Simulation summary

Formula  Symmetry  Case  experiment  Functional  Remark  Result
AlSb  F-43m  +4.5% biaxial strain in the (111) plane  unstrained AlSb (cubic, F-43m): electronic permittivity 10.24  GGA-PBEsol  doubtful  average ε_∞ 13.43
LaScB2Te6  R-3  -  -  MACE-MPA-0 (machine-learned potential)  doubtful: it relaxed to a cell whose proportions differ from the given one's by over 8%  bulk elastic modulus 24 GPa
CdHgSSe  P3m1  ε = +1.6% along [0001], all other strain components zero  -  GGA-PBEsol  -  total energy per atom referenced to zero strain 1.657 meV per atom; applied uniaxial stress (σ > 0 for tension) 1.393 GPa
BiSbSeTe2  -  two-dimensional (2D) nanosheet, in-plane uniaxial ε = +3.2%, ⊥ shortest lattice translation, other dimensions kept constant  -  GGA-PBE  without LO-TO splitting  highest phonon wavenumber at q = 0 (without LO–TO splitting) 166 1/cm
GaAlP2  P-4m2  +0.75% uniaxial deformation along [001]  -  GFN1-xTB (tight binding)  -  total energy per atom referenced to zero strain 0.264 meV per atom; applied uniaxial stress (σ > 0 for tension) 0.524 GPa
Ag5Cl4Br  C2/m  -  -  MACE-MPA-0 (machine-learned potential)  -  Voigt–Reuss–Hill shear modulus 5.61 GPa; E_VRH 16.11 GPa
HfWC  P3m1  -  -  PET-OMat-S (machine-learned potential)  -  lowest q = 0 optical phonon frequency ν_opt (minus sign if imaginary) 119.2 1/cm
MgGa2GeN4  I-4  (001) in-plane biaxial strain of +1.5%, no out-of-plane cell relaxation  -  PET-OMat-S (machine-learned potential)  -  lowest q = 0 optical phonon frequency ν_opt (minus sign if imaginary) 195.6 1/cm
SnZnO2  Cm  -  -  rev-vdW-DF2  -  theoretical smallest direct gap 2.089 eV
spinel CdAl2O4  Fd-3m  -0.8% uniaxial strain along [001]  -  LDA  -  volume per atom 10.3 Å³ per atom
high-temperature hexagonal CsCuCl3  P63/mmc  -  -  GGA-PBEsol  doubtful: it includes the strain energy of another functional's geometry  formation energy -1.16 eV per atom
Ni4MgGe  P-6m2  -  -  PET-OMat-S (machine-learned potential)  without LO-TO splitting  highest phonon wavenumber at q = 0 (without LO–TO splitting) 375 1/cm
InB2N3  P63/mcm  -  -  rev-vdW-DF2  -  hole effective mass (harmonic mean over directions) 1.071 mₑ
LiSbS2  Pmmm  -  -  GGA-PBEsol  -  formation energy -0.44 eV per atom
SnGe3  P-4m2  +1% uniaxial deformation along [110]  -  GFN1-xTB (tight binding)  -  total energy per atom referenced to zero strain 0.532 meV per atom; applied uniaxial stress (σ > 0 for tension) 0.614 GPa
β-LiAl  -  -  -  GGA-PBEsol  -  volume per atom 15.9 Å³ per atom